{"compound": "low-density non-crystalline InGaZnO4 (mass density 4.75 g/cm³)", "system": "In atom (bonded to 5 O at 2.00 to 2.25 Å), non-defective cell, melt-quench realization 5", "method": "HSE06 on r²SCAN geometries", "remark": "such values missed their lab check, which had only other elements; a learned potential made the glass; the sign means little, as η is near 1", "quadrupole coupling C_Q of ¹¹⁵In [MHz]": -223}
{"compound": "amorphous mixed oxide of indium, gallium and zinc in the atomic proportions 3:1:2", "system": "In atom (bonded to 6 O; 3.87 Å from the defect) at interstitial H (charge -1; as a hydroxyl; nearest metals Ga at 2.4 Å, In at 2.6 Å, Zn at 2.7 Å, In at 2.7 Å and In at 2.9 Å)", "method": "LAK on r²SCAN geometries", "remark": "such values missed their lab check, which had only other elements; a learned potential made the glass; metals trap two of the electrons, and in HSE06 such forms are almost never as stable as charge +1; includes a lasting rearrangement of the glass", "quadrupole coupling C_Q of ¹¹⁵In [MHz]": -196}
{"compound": "amorphous-phase In2O3", "system": "In atom (bonded to 5 O at 2.06 to 2.47 Å), non-defective cell, melt-quench realization 3", "method": "HSE06 on r²SCAN geometries", "remark": "such values missed their lab check, which had only other elements; a learned potential made the glass; the sign means little, as η is near 1", "quadrupole coupling C_Q of ¹¹⁵In [MHz]": -239}